formula; case; functional; remark; surface-normal component of the infrared intensity per cell [km/mol]
hydroxylated (101) face of α-cristobalite SiO2 with 4.9 OH nm⁻² present as single silanols; band of the O-H stretch of OH bonded to Hf (one mode per cell) at the reacting site after the step O-Hf(OMe)3* + H2O → O-Hf(OH)(OMe)2* + MeOH (earlier: Hf(OMe)4 monomer binds at O-H and loses OMe as MeOH), computational cell 1.6 nm² in area; r2SCAN+rVV10; "not checked against measurements; the product may have lower forms"; 15
Si(001)-(2×1) surface terminated with hydrogen except at the reaction site; band of the Ge-Si stretch of SiH3 bonded to Ge (one mode per cell) at the reacting site after the step Si2H6(g) → SiH3* + SiH3* (at neighbouring atoms of two dimers in one row (bare Si and bare Ge)), computational cell 2.4 nm² in area; rev-vdW-DF2; "not checked against measurements; the product may have lower forms; less sure, as it couples to atoms that were held"; 0.0
hydroxylated α-Al2O3(0001), with 15.3 bridging OH per nm²; "band of the bend of OH bonded to two Al (mixed with the Al-O stretch of OH bonded to two Al; the 3rd highest in wavenumber of 4 such; 2 modes per cell) at the reacting site after the step O-H* + Hf(MeCp)2Me(OMe) → O-Hf(MeCp)2(OMe)* + CH4, 1.4 nm² cell"; PBEsol; "not checked against measurements; the product may have lower forms; less sure, as it couples to atoms that were held"; 53
OH-terminated amorphous InGaZnO4 (6.9 OH nm⁻²); "band of the symmetric Si-Cl stretch of Cl bonded to Si (the 2nd highest in wavenumber of 3 such; one mode per cell) at the reacting site before the step O-H* + O-Si(SiCl3)Cl2* → (O)2Si(SiCl3)Cl* + HCl (earlier: Si2Cl6 binds at O-H and loses Cl as HCl; SiCl3 = trichlorosilyl), computational cell 1.2 nm² in area"; r2SCAN+rVV10; "not checked against measurements; one small patch, and a learned potential made the glass"; 18
Ru(0001) with no preadsorbed species; "band of the Ru-C stretch of CH bonded to two C and Ru (mixed with the skeletal bend at CH bonded to two C and Ru; one mode per cell) at the reacting site before the step C5H5* → C5H4* + H* (earlier: Cp is adsorbed alone), computational cell 1.0 nm² in area"; PBEsol; not checked against measurements; 0.0
bare Mo(110); band of the C-H stretch of CH bonded to two C and Mo (one mode per cell) at the reacting site before the step C5H5* + H* → CpH (earlier: CpH dissociates at a bond to H), 1.1 nm² cell; r2SCAN+rVV10; not checked against measurements; 0.0
β-Si3N4(10-10) with 4.5 NH2/nm² and 4.5 NH/nm²; band of the Si-N stretch of NH bonded to Hf and Si (one mode per cell) at the reacting site after the step N-H* + Hf(NMe2)4 → N-Hf(NMe2)3* + HNMe2, computational cell 1.3 nm² in area; PBEsol; "not checked against measurements; the product may have lower forms"; 96
hydroxylated (001)-oriented monoclinic HfO2 surface with 7.6 × 10¹⁴ bridging OH/cm²; "band of the bend of OH bonded to two Hf (the highest in wavenumber of 5 such; 3 modes per cell) at the reacting site before the step O-H* + HfCl4 → O-HfCl3* + HCl, computational cell 1.1 nm² in area"; r2SCAN+rVV10; not checked against measurements; 3.0